* reaction Ir(hfac)(CO)2* → Ir(CO)2* + hfac* on Ir(111) precovered with 6.2 CH3 per nm², 1.61 nm² cell, hfac: hexafluoroacetylacetonate: rev-vdW-DF2 (remark: the barrier may be too high, as the path starts above the reactants' lowest state) Ir-O distance in the transition state (breaking bond) 2.68 Å, magnitude of the transition state's imaginary frequency (rigid slab) 46 cm-1, net Bader charge on the adsorbate in the transition state -0.66 e, zero-point correction to the forward barrier -0.05 eV